{"formula": "Br1 Mg1 N1 Zn1", "sg": "Pmma", "case": "temperature: 300", "xc": "Boltzmann equation in PET-MAD, on a structure that the potential relaxed and DFT didn't", "off-diagonal fraction κOD/κL at room temperature (phonon Boltzmann transport, MLFF) [%]": 7, "4-phonon scattering normalised by total scattering for heat-transporting modes at room temperature (phonon Boltzmann equation, MLFF) [%]": 24, "Λ50 at room temperature (phonon BTE, MLIP) [nm]": 7.0}